Computed values

## SiGeO4 (space group P21), (100) surface, 4.4 Å film
vdW-DF results
electron affinity: 4.3 eV